DFT results

a-InGaZnO4 at a low density of 5.53 g/cm³, O atom (neighbours Ga at 1.90 Å (which has 4 O), Zn at 1.96 Å (5 O), In at 2.07 Å (4 O); 2.66 Å from the defect) at an O vacancy (charge 0; the missing O was bonded to 4 In; nearest metals In at 2.0 Å, In at 2.1 Å, In at 2.5 Å, In at 2.5 Å and Ga at 3.5 Å) | HSE06 ΔSCF on r2SCAN geometries (remark: not checked against measurements; a learned potential made the glass) | core-level O 1s binding-energy shift (relative to its element's mean in the defect-free film) 0.28 eV
hydroxylated α-cristobalite SiO2(101) with 4.9 single silanols per nm², reaction O-Sn(NMe2)3* + OH → O-Sn(NMe2)2(NMeCH2)* + H2O (hydrogen abstraction by a radical; following O-H* + Sn(NMe2)4 → O-Sn(NMe2)3* + HNMe2; the grafted Sn is bonded to one O of the surface), lateral cell area of 1.63 nm² | rev-vdW-DF2//r2SCAN+rVV10 (remark: not checked against measurements; depends on whether the radical takes a hydrogen bond; the surface has already gained unpaired spins) | activation barrier (from the adsorbed state) 0.52 eV | overall barrier (largest rise from any state to a later one, desorption included) 0.75 eV
bare buckled-dimer Si(100), p(2×2) cell, following fluorine adsorption to 6.8 × 10¹⁴ cm⁻², reaction HF(g) → F(surface) + 1/2 H2(g), A = 1.18 nm² per surface cell | HSE06//r2SCAN+rVV10 (remark: r2SCAN+rVV10 missed its lab check on metals) | mean reaction energy (from zero up to this coverage) -1.87 eV
hydroxylated (-111) surface of monoclinic HfO2 with 2.3 terminal and 2.3 bridging OH groups per nm², C atom (bonded to O and Ru; one of 3 alike) of intact adsorbed tricarbonyl(1,3-cyclohexadiene)ruthenium, adsorption density 0.76 nm⁻² | r2SCAN ΔSCF on r2SCAN+rVV10 geometries (remark: not checked against measurements; less sure, as electrons probably drifted into a level that the hole pulls down) | core-level C 1s binding-energy shift (relative to C bonded to O and Ru in gaseous Ru(chd)(CO)3) -0.20 eV | final-state (screening) part of the C 1s shift (relative to C bonded to O and Ru in gaseous Ru(chd)(CO)3) -1.20 eV
CH3 on the (0001) surface of ruthenium | detailed balance with unit sticking on optB88-vdW//rev-vdW-DF2 (remark: the same calculation in rev-vdW-DF2 missed its lab check on binding energies) | log10 of the desorption rate constant in s⁻¹ (200 °C) -7.6 | log10 of the desorption rate constant in s⁻¹ (300 °C) -3.4 | log10 of the desorption rate constant in s⁻¹ (400 °C) -0.5
the reactant complex of the gas-phase ligand exchange RhCl(CO)2 + Al(CH3)3 → Rh(CH3)(CO)2 + Al(CH3)2Cl, singlet | PW6B95-D3(BJ)//ωB97X-D3(BJ) (remark: not checked against measurements) | enthalpy at 298 K relative to the separated reactants -130.5 kJ/mol